Calculated properties

crystal	method	remark	result
Fm-3m Pt(100)/P-43m Cu3NbSe4(100) stack	r²SCAN+rVV10	this method failed a lab check: work of separation	work of separation 1.61 J/m²
Fm-3m Al(111)/P6/mmm AlB2(0001) stack	r²SCAN+rVV10	-	work of separation 2.58 J/m²; shortest distance across 2.18 Å; contact potential -1.84 eV